Task: estimate the r²SCAN result for a lead-for-scandium substitution in ScAl7N8 (Cm) (atomically ordered alloy).
Answer: Bader charge of the Pb atom in charge state +1 1.60 e, Bader charge of the Pb atom in charge state 0 1.23 e and Bader charge of the Pb atom in charge state -1 0.92 e

Q: What does G0W0@ωB97X-D3(BJ)//ωB97X-D3(BJ) give for gaseous HfCl3(NSi2H6) (name: trichloro(disilylamido)hafnium) (remark: not checked against measurements)?
A: The EB of occupied level 13 (numbered from the HOMO, degenerate levels grouped) is 17.7 eV, the EB of occupied level 14 (numbered from the HOMO, degenerate levels grouped) is 19.2 eV, the EB of occupied level 15 (numbered from the HOMO, degenerate levels grouped) is 24.5 eV, the EB of occupied level 16 (numbered from the HOMO, degenerate levels grouped) is 24.7 eV and the EB of occupied level 17 (numbered from the HOMO, degenerate levels grouped) is 25.7 eV.

Q: What does rev-vdW-DF2 give for the band of the skeletal bend at N bonded to two C and Hf (mixed with the skeletal bend at Hf bonded to two N and two O; one mode per cell) at the reacting site before the step O-H* + (O)2Hf(NEtMe)2* → (O)3Hf(NEtMe)* + HNEtMe (earlier: Hf(NEtMe)4 binds at O-H and loses NEtMe as HNEtMe, then the grafted group loses NEtMe as HNEtMe to another O-H) on amorphous SiO2 surface model (OH coverage = 4.1 nm⁻²) (computational cell 1.5 nm² in area) (remark: not checked against measurements; one small patch, and a learned potential made the glass)?
A: The integrated IR absorption intensity per cell, polarised along the surface normal is 4.1 km/mol.

Task: estimate the optB86b-vdW on r²SCAN geometries result for zinc diffusing by the vacancy mechanism in hafnium(IV) carbide (Fm-3m) (on the C sublattice, in a pair with one C vacancy) (remark: not checked against measurements).
Answer: vacancy–solute binding energy, positive for attraction 0.11 eV

Q: What does GGA-PBEsol give for the Σ3 (112)[1-10] symmetric tilt CSL boundary in CsCl-type RhAl with Al substituted by Ag (one segregated atom for every 0.87 nm² of boundary) (remark: not checked against measurements)?
A: The solute binding energy at the most stable site relative to a substitutional site in bulk RhAl, negative if bound is -0.42 eV.

Q: What does PBEsol on rescaled r²SCAN geometries give for the O–vacancy complex in rhenium (P6_3/mmc) (relative to the vacancy-free host, O adjacent to 3 Re, H2O as O source and H2 as by-product) (remark: not checked against measurements)?
A: The solution energy without ZPE correction is 3.93 eV and the ΔE_sol (with r2SCAN ZPE correction) is 3.72 eV.

Q: What does PBEsol ΔSCF on r²SCAN+rVV10 geometries give for a surface Ni atom (bonded to 5 Si, and to Sn of the adsorbate; level with the adsorbate-free surface's top heavy atom) beside intact adsorbed Sn(NMe2)4 on pristine NiSi(010) in the Pnma setting with b as the smallest lattice parameter (adsorbate coverage of 0.44 per nm²) (remark: its lab check passed, but had no case like this; the thin slab distorts; the surface is metastable, as it has a lower form; at best metastable, as a reacted form is lower)?
A: The Ni 2p3/2 relative binding energy (substrate line set to zero) is -0.80 eV.

Q: What does HSE give for a phosphorus-for-selenium substitution in orthorhombic diantimony triselenide (4c site, 3 antimony neighbours, average distance 2.87 Å, chemical potentials fixed at the pure-element values) (remark: not checked against measurements)?
A: The energy of defect formation with the Fermi level at the gap centre is 1.15 eV, the most stable charge state with the Fermi level at midgap is -1 e, the formation energy in the +1 charge state with the Fermi level at the valence band maximum is 0.59 eV and the formation energy in the -1 charge state with the Fermi level at the valence band maximum is 1.87 eV.

Task: estimate the RPBE on rescaled r²SCAN geometries result for a single Cl atom inserted into amorphous Ir45Ta55 (one cell, peak of the easiest percolating path (highest saddle), atoms nearby Ir 2.27 Å, Ta 2.31, 2.34, 2.40, 2.49, 2.90 Å, bare DFT energy without ZPE) (remark: not checked against measurements; a site's energy may be too low, if the glass itself settled; a most stable site has a host atom moved to another place, and a lower one may have been missed; for H in metallic glasses such barriers are mostly above the measured ones; a learned potential made the glass).
Answer: energy barrier to diffusion E_diff 2.51 eV

Q: What does HSE give for a pair made of an interstitial hydrogen atom and a zirconium-for-aluminum substitution in α-aluminum(III) oxide (charge -1, spin 1/2, about C1 symmetry, nucleus: Al with 6 O at 1.83 to 1.98 Å, 3.66 Å from the atom with the most spin)?
A: The ²⁷Al CQ is -3.17 MHz, the ηQ is 0.85, the net spin within the atom's Voronoi cell is 0.002 electrons, the Ns↑ − Ns↓ in the atom's PAW sphere is 0.001 electrons and the p-orbital spin population in the atom's PAW sphere is 0.001 electrons.

Task: estimate the GGA-PBEsol result for bromine atoms randomly occupying copper lattice sites in copper (Fm-3m) (defect-to-lattice-site ratio 2.9:100).
Answer: density 9.15 g/cm³ and (V − V_perfect)/V_perfect at equal number of lattice sites (uncertainty ≥ 0.5 pp) 3.2 %

Task: estimate the GGA-PBEsol result for Ti_Si at the (114)[1-10] symmetric tilt grain boundary in C11b MoSi2 (one segregated atom for every 0.81 nm² of boundary) (remark: not checked against measurements).
Answer: solute binding energy at the most stable site relative to a substitutional site in bulk MoSi2, negative if bound -1.48 eV

Task: estimate the harmonic transition-state theory on r²SCAN+rVV10//rev-vdW-DF2 result for the reaction Ru(acac)2(CO)2* → Ru(acac)(CO)2* + acac* on Al/Ru-terminated RuAl(110) (acac: acetylacetonate) (remark: the same calculation in rev-vdW-DF2 missed its lab check on barriers; DFT didn't follow the whole path; the slab's lower magnetic state isn't used).
Answer: log₁₀ of the forward rate constant kf (s⁻¹) at 200 °C 4.6, log₁₀ of the forward rate constant kf (s⁻¹) at 300 °C 6.2, log₁₀ of the forward rate constant kf (s⁻¹) at 400 °C 7.2, log10 kb (s⁻¹ per site, unit coverages) at 300 °C -6.6 and reactive sticking coefficient at 300 °C (log10) 0.0

Task: estimate the LAK on r²SCAN geometries result for a Zn atom (bonded to 4 O; 2.85 Å from the defect) at an O vacancy with one H 2.7 Å away (charge -1; as H on metal; the missing O was bonded to 4 In; the metals nearest to the vacant site are In at 1.9 Å, In at 2.3 Å, In at 2.6 Å, In at 2.7 Å and In at 2.8 Å) in amorphous InGaZnO_x (In/Ga/Zn molar ratio 3/1/1) (remark: such values missed their lab check; a learned potential made the glass; it may ionize in a larger cell; metals trap two of the electrons, and in HSE06 such forms are almost never as stable as charge +1).
Answer: ⁶⁷Zn C_Q -24.3 MHz

Q: What does r²SCAN ΔSCF on r²SCAN+rVV10 geometries give for a surface O atom (bonded to 3 Hf, and to Al of the adsorbate; 3.1 Å below the adsorbate-free surface's top heavy atom) beside intact adsorbed AlMe3 on F-terminated amorphous HfO2 (6.7 F nm⁻²) (adsorbate coverage of 0.84 per nm²) (remark: its lab check passed, but had no case like this; one small patch, and a learned potential made the glass; the surface is metastable, as it has a lower form)?
A: The O 1s BE (vs. E_vac of the adsorbate-free surface, one-point calibration to experiment) is 536.55 eV, the O 1s relative binding energy (substrate line set to zero) is 0.91 eV, the initial-state O 1s chemical shift referenced to the substrate signal is 0.71 eV and the core-hole screening contribution to the O 1s BE shift relative to the substrate signal is 0.20 eV.

Q: What does DD-PBE0 on HSE06 geometries give for a tungsten-for-gallium substitution in gallium mononitride (charge +2, spin 1/2, about Cs symmetry, nucleus: W with 4 N at 1.91 to 1.94 Å, part of the defect and with the most spin) (remark: transition-metal guests' couplings missed their lab check; the orbital term is left out, and may be large; the isotropic part lacks core polarization)?
A: The axial part b of the tungsten-183 hyperfine interaction (A∥ = a_iso + 2b) is 28.3 MHz.

Task: estimate the TASK on r²SCAN geometries result for F-43m GaAs containing 6.9×10²⁰ cm⁻³ of Ti_Ga defects (3.12% of Ga sites) (without spin-orbit coupling, r2SCAN cell size and shape kept as before doping, periodically spaced neutral dopants, local point group -42m) (remark: not checked against measurements; another form is close in energy, and other methods may prefer it).
Answer: calculated mean energy of the lowest majority-spin Ti d gap level relative to the VBM 0.60 eV, calculated bottom of the lowest majority-spin Ti d level in the gap (above the valence band edge) 0.54 eV, calculated upper bound of the lowest majority-spin Ti d level within the band gap, measured from the VBM 0.63 eV, percentage occupation of the lowest majority-spin Ti d-derived level in the band gap 100 % and share on Ti of the lowest majority-spin Ti d level in the gap 80 %

Task: estimate the r²SCAN result for a Ga atom (with a share of the trapped electrons; neighbours O at 1.86, 1.89 and 1.94 Å; nearest metal In at 2.69 Å; 1.48 Å from the defect) at an O vacancy with one H 3.2 Å away (charge -1; as H on metal; the missing O was bonded to 1 In, 1 Ga and 2 Zn; the metals nearest to the vacant site are Ga at 1.5 Å, In at 1.9 Å, Zn at 2.2 Å, In at 3.0 Å and In at 3.6 Å) in amorphous InGaZnO_x (In/Ga/Zn molar ratio 2/1/2) (remark: a learned potential made the glass; metals trap two of the electrons, and in HSE06 such forms are almost never as stable as charge +1).
Answer: Δns in the atomic sphere relative to the same atom without the defect 0.08

Q: What does r²SCAN give for Si substituting for Sb at the Al core of a 30° Shockley partial in aluminium antimonide (F-43m) (Burgers vector 1/6⟨112⟩, line along ⟨110⟩, glide plane (111), core structure: glide set, with its core atoms paired along the line, one defect per 17.5 Å of line) (remark: this method missed its lab check in Si; only the best place tried, as it's hardly bound or is repelled; includes the potential of a charged line, which depends on the cell)?
A: The defect–dislocation interaction energy at defect charge q = -1, with attraction counted as positive is -0.05 eV.

Q: What does HSE give for interstitial P in cubic BAs (F-43m) (in the lowest form on its migration path) (remark: a rival form or path lies close; not checked against measurements)?
A: The relaxation volume for q = +1, EF at the VBM is 26.5 Å^3 and the ΔV_rel (q = +1, EF = EC) is 25.4 Å^3.

Q: What does DD-RSH-CAM give for an interstitial titanium atom in cadmium(II) telluride (remark: a lower state may be missing; a charge may not be stable; a further charge may be stable; this method missed its lab check)?
A: The highest stable charge state is 3 e.

Q: What does HSE give for an O atom (bonded to 3 Hf at 2.06 to 2.22 Å; 2.2 Å from the defect's centre; 2.2 Å into the amorphous HfO2 from the interface) at an O vacancy with added H (charge +1; 1.2 Å into the amorphous HfO2 from the interface) in a stack of amorphous SiO2 capped with amorphous HfO2 (remark: one small model of the interface)?
A: The O IAO charge (ground state) is -0.79 e.

Q: What does LAK on r²SCAN geometries give for ZnSe (F-43m) with As on 3.12% of the Se sites (6.9×10²⁰ cm⁻³) (periodic array of neutral dopants, at the undoped r2SCAN lattice, no spin-orbit coupling) (remark: not checked against measurements)?
A: The Fermi energy below the valence band edge for jellium doping of the pure host to the same hole density is 0.140 eV.

Q: What does r²SCAN+rVV10 give for the etch step Cl(g) → Cl (on its neighbour Ge), with the surface's Ge-Ge parted (the first reaction of Cl• near the Ge-Ge back bond of (*Ge)GeCl3; once the site has reacted with 2 HCl) on Ge(111) with one H on each top Ge atom (periodic surface cell, 1.25 nm² in area) (remark: its electronic state is in doubt; without the halogen atom's spin-orbit coupling)?
A: The zero-point contribution to the reaction energy, referenced to the separated reactants and taken to the product is 0.03 eV.